First-principles data

Task: estimate the rev-vdW-DF2 result for the reaction Al(CH3)3* → Al(CH3)2* + CH3* on Mo(110) precovered with 6.2 O per nm² (1.12 nm² cell) (remark: this method missed its lab check on clean surfaces' barriers).
Answer: TS energy vs. gas-phase reactant -1.32 eV

Q: What does RPBE//rev-vdW-DF2 give for the reaction Ir(hfac)(CO)2* → Ir(CO)2* + hfac* on Ir(111) precovered with 7.4 Si per nm² (1.61 nm² cell, hfac: hexafluoroacetylacetonate) (remark: only an estimate, as no saddle converged)?
A: The TS energy vs. gas-phase reactant is 0.44 eV.

Task: estimate the RPBE//rev-vdW-DF2 result for the reaction HCOOH* → HCO* + OH* on Ru(10-15) precovered with 5.9 C2H5 per nm² (1.35 nm² cell) (remark: the layer has a lower arrangement that the search missed; the barrier may be too high, as the path starts above the reactants' lowest state; the layer rearranges into a higher form than its reference, and a lower one may exist; the search may have missed a lower arrangement of the layer; any barrier to entering the layer is left out).
Answer: TS energy vs. gas-phase reactant 1.77 eV

Task: estimate the rev-vdW-DF2 result for the elementary step *CH3CH(CH3)OH → *CH3CH(CH3)O + *H on Rh(111) in the presence of 1.9 adsorbed MeCp per nm² (in-plane cell area 1.57 nm²) (remark: this method missed its lab check on clean surfaces' barriers; any barrier to entering the layer is left out).
Answer: TS energy vs. gas-phase reactant -0.09 eV